Computed values

We ran PET-OMAD-S (machine-learned potential) on Co2HfSi2 in I4/mmm and found that its mean atomic volume is 13.0 Å^3/atom. We ran DFT (PBEsol) on NaCl-type CaSe (at 2 GPa) and found that its mean atomic volume is 24.5 Å^3/atom.